According to B3LYP-D4/C-PCM, the third transition state in the aqueous cleavage of the B-O bond of B(OH)2-OSi(OH)3 (a cluster model of borosilicate glass) by HF (2 further explicit waters, etchant at 1 mol/L, associative path; at this point: B-O breaks) has a B-O distance (bond to the leaving group) of 1.935 Å and a magnitude of the imaginary frequency of 207 cm-1.
According to B3LYP-D4/C-PCM, the intermediate in the aqueous cleavage of the B-O bond of B(OH)2-OSi(OH)3 (a cluster model of borosilicate glass) by HF2⁻ (2 further explicit waters, etchant at 1 mol/L, associative path; at this point: adduct) has a B-O distance (bond to the leaving group) of 1.445 Å, a B-F distance (new bond) of 1.441 Å and an angle between the new bond and the bond to the leaving group of 108 degrees.
At the ωB97X-D3(BJ) level, the reaction of B(CH3)(OH)2 with H2O to form B(OH)3 and CH4 in the gas phase shows a B-O distance (new bond in the first product) of 1.37 Å, a B-O Mayer bond order (new bond in the first product) of 1.41, a Hirshfeld charge on the B in the first product of 0.31 e, a H-C distance (new bond in the second product) of 1.10 Å and a H-C Mayer bond order (new bond in the second product) of 1.00.
At the B3LYP-D4/C-PCM level, the second intermediate in the aqueous cleavage of the B-O bond of B(OH)2-OPO(OH)2 (a cluster model of borophosphosilicate glass) by H3PO4 (3 further explicit waters, etchant at 1 mol/L, associative path; at this point: adduct) shows a B-O distance (bond to the leaving group) of 1.517 Å.